| Crystal | Space group | System | Method | Remark | Result |
|---|---|---|---|---|---|
| WPdNi2Ge2 | No. 99 | neutral Ge-on-Pd antisite, 24-atom cell | HISS | - | N(E) within ~0.4 eV of EF 0.323 states/eV per atom |
| CsCl-type RhIn | No. 221 | Nb at the Rh position, 1 in 16 | GAM | - | N(E) within ~0.4 eV of EF 0.546 states/eV per atom |
| Hf6CN | No. 163 | neutral C self-interstitial, 32-atom cell | DFT (PBEsol) | - | N(E) within ~0.4 eV of EF 0.742 states/eV per atom |
| Ca2Ru3CoGe4 | No. 115 | - | rev-vdW-DF2 | - | N(E) within ~0.4 eV of EF 0.578 states/eV per atom |
| HfTaVC2 | No. 160 | - | r²SCAN+SOC | - | N(E) within ~0.4 eV of EF 0.429 states/eV per atom |
| Y2PtAl6Ge4 | No. 166 | Zn at the Ge position (7-fold site), 1 in 16 | DFT (r2SCAN) | doubtful | N(E) within ~0.4 eV of EF 0.208 states/eV per atom |
| Y6RhZn | No. 12 | Ag at the Zn position, 1 in 4 | HISS | - | N(E) within ~0.4 eV of EF 0.855 states/eV per atom |
| ZrIrCoZn | F-43m | Mn substituting for Ir, 1 in 8 | DFT (r2SCAN) | doubtful: the cells may be in different spin or electronic states, so their differences needn't come from the stated change | N(E) within ~0.4 eV of EF 0.537 states/eV per atom; net μ_spin per cell 6.428 Bohr magnetons |
| ZrNbTe4 | C2/m | neutral Zr-on-Nb antisite, 36-atom cell | HSE03 | - | N(E) within ~0.4 eV of EF 0.438 states/eV per atom |
| WP2 | No. 12 | - | DFT (r2SCAN) | - | N(E) within ~0.4 eV of EF 0.299 states/eV per atom |
| Mn2CoSn | No. 216 | Fe at the Sn position, 12.5% Fe | DFT (r2SCAN) | doubtful: the run may have ended in a false, metastable or unconverged electronic or spin state | N(E) within ~0.4 eV of EF 0.468 states/eV per atom; spin polarization P close to the Fermi level -25.96 %; net μ_spin per cell 75.86 Bohr magnetons; largest on-site spin moment 3.973 Bohr magnetons |
| Pt2CuAl | No. 47 | - | DFT (PBEsol) | - | N(E) within ~0.4 eV of EF 0.250 states/eV per atom |
| Zr5Ge3 | No. 193 | Ta at the Zr position (15-fold site), 1 in 20 | DFT (r2SCAN) | - | N(E) within ~0.4 eV of EF 0.528 states/eV per atom |
| Eu2PI | No. 166 | - | DFT (PBEsol) | doubtful: the average over energy may be far from the value at the Fermi level itself, and can even change the other way | N(E) within ~0.4 eV of EF 3.416 states/eV per atom |
| LaCo4Al | No. 187 | Ge at the Al position, 1 in 6 | DFT (PBEsol) | - | N(E) within ~0.4 eV of EF 1.179 states/eV per atom; spin polarization P close to the Fermi level -53.98 %; net μ_spin per cell 23.27 Bohr magnetons; largest on-site spin moment 1.424 Bohr magnetons |
| L12 Ni3Si | - | Pd at the Si position, 1 in 8 | DFT (r2SCAN) | - | N(E) within ~0.4 eV of EF 0.755 states/eV per atom; spin polarization P close to the Fermi level -28.28 %; largest on-site spin moment 0.190 Bohr magnetons |